First-principles data

Compound	System	Theory	Remark	Mean bond length ⟨r⟩ of the stretching bonds [angstrom]
OH-terminated α-cristobalite SiO2(101) with 4.9 single Si-OH groups per nm²	band of the Hf-Cl stretch of Cl bonded to Hf (2 modes per cell) at the reacting site after the step O-HfCl3* + tBuOH → O-HfCl2(OtBu)* + HCl (earlier: HfCl4 binds at O-H and loses Cl as HCl), cell covering 1.6 square nanometres	rev-vdW-DF2	the product may have lower forms	2.356